Calculated properties

Q: What does DFT-r2SCAN give for tetragonal Hf2Pt2Sn (P4/mbm)?
A: The unscreened Drude ħω_p is 4.48 eV, the lowest unscreened intraband plasma energy over electric-field directions is 3.35 eV, the ħω of the lowest plasmon is 16.07 eV, the fraction of incident sunlight absorbed by an opaque specimen is 41 %, the light transmittance τ_v of a 10 nm layer is 19 % and the spectral extent of optical hyperbolicity is 0.00 eV.